First-principles data

compound & space group & system & theory & result \\
\hline
RbLi2ScAs2 & P-3m1 & - & MACE-MPA-0 (machine-learned potential) & c44 15.94 GPa; VRH Poisson's ratio 0.256; polycrystalline longitudinal elastic wave velocity vl 4.184 km/s; aggregate shear-wave velocity VS 2.396 km/s; elastic-constant Debye temperature TD 276.9 K \\
Y2B & R-3m, No. 166 & lattice parameters set to Y2C values & LAK & density of states within about 0.2 eV of the Fermi energy 1.395 states/eV per atom; mean Fermi speed 2.041 10⁵ m/s \\
InAl5PAs5 & Pmm2, No. 25 & P = 8 GPa & DFT (r2SCAN) & theoretical minimum direct energy gap 1.570 eV \\
Al2ScSn & P4/mmm, No. 123 & lattice parameters set to Mg2ScSn values & DFT (PBEsol) & theoretical bandgap energy 0.00 eV \\